titanium vanadium telluride (TiVTe4) (space group C2/m) | r2SCAN+rVV10 | Fermi-level density of states g(E_F) in the presence of SOC: 0.45 per eV per atom
Ti3Ir2Zn3 intermetallic (space group P-62m) | r2SCAN meta-GGA | Fermi-level density of states g(E_F) in the presence of SOC: 0.55 per eV per atom | atomisation energy per atom including spin-orbit effects: 4.45 eV per atom
Sr3Ca2Pt2 intermetallic (space group C2/c) | r2SCAN meta-GGA | Fermi-level density of states g(E_F) in the presence of SOC: 0.53 per eV per atom
Ta4NbW intermetallic (space group P4/mmm) | r2SCAN meta-GGA | Fermi-level density of states g(E_F) in the presence of SOC: 1.06 per eV per atom | atomisation energy per atom including spin-orbit effects: 7.37 eV per atom
Ba2Au3In5 intermetallic (space group Ibam) | r2SCAN meta-GGA | Fermi-level density of states g(E_F) in the presence of SOC: 0.50 per eV per atom
W2Fe3Co intermetallic (space group P63/mmc) | r2SCAN meta-GGA | Fermi-level density of states g(E_F) in the presence of SOC: 0.79 per eV per atom | atomisation energy per atom including spin-orbit effects: 5.49 eV per atom
Ba2PtCuAl4 (space group Amm2) | r2SCAN meta-GGA | Fermi-level density of states g(E_F) in the presence of SOC: 0.51 per eV per atom
Sr2Zn5Sn3 (space group P4mm) | r2SCAN meta-GGA | Fermi-level density of states g(E_F) in the presence of SOC: 0.25 per eV per atom
niobium tungsten gallium carbide (Nb4W2Ga3C3) (space group C2/c) | r2SCAN meta-GGA | Fermi-level density of states g(E_F) in the presence of SOC: 0.39 per eV per atom
Ba3SbO6 (space group P21/c) | r2SCAN meta-GGA | Fermi-level density of states g(E_F) in the presence of SOC: 0.34 per eV per atom
Ca3Pd2Au4 intermetallic (space group C2/m) | r2SCAN meta-GGA | Fermi-level density of states g(E_F) in the presence of SOC: 0.40 per eV per atom
Mo2Co3Ir3 (space group P-6m2) | r2SCAN meta-GGA | Fermi-level density of states g(E_F) in the presence of SOC: 0.43 per eV per atom